Computed values

LiBa3Os2O9 (space group P63/mmc, hexagonal) was studied in r2SCAN, where its electrons per atom (filled shells, Ba 5p) equals 5.9, its band centre from the Fermi level (filled shells, Ba 5p) equals -11.94 eV, its electrons per atom (filled shells, Os 5d) equals 5.2, its band centre from the Fermi level (filled shells, Os 5d) equals -5.19 eV, its electrons per atom (filled shells, O 2p) equals 5.0 and its band centre from the Fermi level (filled shells, O 2p) equals -3.67 eV.
Within r2SCAN, Sr2Ag3Sn5 (space group Ibam, orthorhombic) is found to have an electrons per atom (filled shells, Ag 4d) of 9.8, a band centre from the Fermi level (filled shells, Ag 4d) of -5.29 eV, an electrons per atom (filled shells, Sn 5s) of 1.6, a band centre from the Fermi level (filled shells, Sn 5s) of -7.40 eV, an electrons per atom (filled shells, Sn 5p) of 3.1 and a band centre from the Fermi level (filled shells, Sn 5p) of -2.85 eV.
TlAgI2 (space group I4/mcm, tetragonal) was studied in r2SCAN+rVV10, where its electrons per atom (filled shells, Tl 6s) equals 1.9, its band centre from the valence band top (filled shells, Tl 6s) equals -4.42 eV, its electrons per atom (filled shells, Tl 6p) equals 1.0, its electrons per atom (filled shells, Ag 4d) equals 9.9, its band centre from the valence band top (filled shells, Ag 4d) equals -2.85 eV and its electrons per atom (filled shells, I 5p) equals 5.3.
Within r2SCAN, CaAg3 (space group Pmmn, orthorhombic) is found to have an electrons per atom (filled shells, Ag 4d) of 9.9 and a band centre from the Fermi level (filled shells, Ag 4d) of -4.93 eV.
La3Y5O12 (space group P1, triclinic) was studied in r2SCAN, where its electrons per atom (filled shells, O 2p) equals 4.9 and its band centre from the valence band top (filled shells, O 2p) equals -1.34 eV.
Within r2SCAN+rVV10, Cs2Ce2HfSe6 (space group C2/m, monoclinic) is found to have an electrons per atom (filled shells, Se 4p) of 4.7 and a band centre from the valence band top (filled shells, Se 4p) of -2.85 eV.
Within r2SCAN, Sc6CrGa2 (space group P-62m, hexagonal) is found to have an electrons per atom (filled shells, Ga 4p) of 2.8 and a band centre from the Fermi level (filled shells, Ga 4p) of -1.85 eV.
Y3Ru2Ag (space group P4/mmm) was studied in r2SCAN, where its electrons per atom (filled shells, Y 4d) equals 2.1, its band centre from the Fermi level (filled shells, Y 4d) equals -1.87 eV, its electrons per atom (filled shells, Ru 4d) equals 7.5, its band centre from the Fermi level (filled shells, Ru 4d) equals -1.62 eV, its electrons per atom (filled shells, Ag 4d) equals 9.8 and its band centre from the Fermi level (filled shells, Ag 4d) equals -5.21 eV.